Q: What does DFT-HSE06 give for rhombohedral bismuth ((11-20) biaxial strain, ε∥ = +1.6%, ε⊥ = 0)?
A: The density of states within about 0.2 eV of the Fermi energy is 0.049 states/eV per atom, the energy relative to the unstrained structure is 4.130 meV atom⁻¹ and the mean biaxial stress (tension positive) is 1.085 GPa.

Task: estimate the DFT-r2SCAN result for Ba4SbICl4 (No. 8) (remark: doubtful: differences from other cells or methods may come from unequal k-meshes, smearings or other settings).
Answer: relative permittivity εr (electronic contribution, averaged over directions) 3.865

Q: What does SevenNet-0 (machine-learned potential) give for RbAcS2 (No. 194)?
A: The cell volume per atom is 34.0 A^3/atom.

Task: estimate the rev-vdW-DF2 result for CdI2-type nickel dioxide (+1.5% [1-100] uniaxial strain).
Answer: cell volume per atom 9.9 A^3/atom

Q: What does DFT-PBEsol give for Sc5SbAs4 (No. 71)?
A: The cell volume per atom is 20.7 A^3/atom.

Q: What does DFT-HSE06 give for SrPt2Au3 (No. 191) (remark: without LO-TO splitting)?
A: The top zone-centre optical mode is 190 cm^-1.

Task: estimate the DFT (LDA) result for CdHg2Zn2Se5 (No. 119) (remark: doubtful: it includes the strain energy of another functional's geometry).
Answer: ΔHf -0.40 eV atom⁻¹

Task: estimate the MACE-MPA-0 (machine-learned potential) result for Rh2In3Sn (No. 42).
Answer: incompressibility 79 GPa

Q: What does PBEsol+SOC give for WAs (P4/nmm)?
A: The density of states within about 0.2 eV of the Fermi energy is 0.482 states/eV per atom and the Fermi-surface average of vF is 5.741 10⁵ m/s.

Task: estimate the sX-LDA result for IrPt2Al2 (P-3m1) (at 5 GPa).
Answer: calculated bandgap 0.00 eV

Task: estimate the PET-MAD-S 1.6+D3(BJ) (machine-learned potential) result for TeAsI (No. 156).
Answer: ΔHf -0.26 eV atom⁻¹

Task: estimate the DFT-HSE06 result for InGaAs2 (No. 8).
Answer: calculated bandgap 0.64 eV
Measurements on Ga0.5In0.5As (alloy, F-43m) find a band gap of 0.72 eV (polycrystal, 300 K, direct, n = 5e16 to 2.5e18 cm-3, photoconductivity).